Computed values

r2SCAN predicts that the Fe-Pt compound Fe5Pt4 in I4/mmm, No. 139 has a net magnetization of 1.88 Bohr magnetons per atom.
r2SCAN gives the (11-24) surface of Y-Rh compound YRh3 in P6_3/mmc, No. 194 a workfunction of 4.09 eV.
r2SCAN+rVV10 predicts that SnGe2O6 in P4_2/mnm, No. 136 has a bulk elastic modulus of 240 GPa.
the Boltzmann equation for a metal (r2SCAN, scaled by Ziman's formula, with PBEsol's spin-orbit correction) gives LiRhBi2 in P-3m1 a phonon-limited resistivity at 77 K from the Ziman formula (r2SCAN, including any spin-orbit correction) of 6.35 μΩ cm.